Computed values

| Crystal | System | Theory | Remark | Core-level C 1s binding energy (from the vacuum level of the adsorbate-free surface, calibrated to one measured line) [eV] |
|---|---|---|---|---|
| amorphous SiO2 with 4.1 OH groups/nm² | C atom (in a molecule with no bond to the surface; bonded to 2 H and 2 C; 0.9 Å below the adsorbate-free surface's top heavy atom) of intact adsorbed HexSH, coverage 0.69 per nm² | HSE06 ΔSCF on r²SCAN+rVV10 geometries | its lab check passed, but had no case like this; one small patch, and a learned potential made the glass; the surface is metastable, as it has a lower form | 290.03 |
| clean monoclinic HfO2(-111) surface | C atom (bonded to O and Mo, and to O of the surface) of intact adsorbed Mo(CO)6, coverage 0.76 per nm² | HSE06 ΔSCF on r²SCAN+rVV10 geometries | its lab check passed, but had no case like this; less sure, as electrons probably drifted into a level that the hole pulls down | 292.38 |
| clean (100) surface of silicon with p(2×2) ordering of buckled dimers | C atom (bonded to N and 2 C; one of 2 alike) of intact adsorbed benzotriazole, coverage 0.85 per nm² | HSE06 ΔSCF on r²SCAN+rVV10 geometries | its lab check passed, but had no case like this; less sure, as electrons probably drifted into a level that the hole pulls down | 291.15 |
| bare β-Si3N4 (0001) surface | C atom (bonded to H and 2 C, and to Si of the surface; C-C 1.55 to 1.57 Å, C-surface Si 1.84 Å) of intact adsorbed aniline, coverage 0.67 per nm² | r²SCAN ΔSCF on r²SCAN+rVV10 geometries | its lab check passed, but had no case like this; the surface is metastable, as it has a lower form | 290.01 |